Calculated properties

Task: estimate the rev-vdW-DF2 result for RhIrMoW (space group Pmmm, No. 47).
Answer: transverse elastic wave velocity in the polycrystal 3.284 km s⁻¹ and elastic-constant Debye temperature T$_D$ 443.9 K